Simulation summary

crystal	symmetry	theory	remark	result
Ba₂SbZnN	P4/mmm, No. 123	SevenNet-l3i5 (machine-learned potential)	without LO-TO splitting	highest zone-center phonon 300 cm-1
Cs₄BeSb₂	R3̄m, No. 166	DFT-PBEsol	-	hole mass (harmonic mean over directions) 1.147 m_e; shear modulus (Hill average) 4.89 GPa; Young's modulus (Hill average) 12.89 GPa; elastic constant C11 19.11 GPa; elastic constant C12 9.10 GPa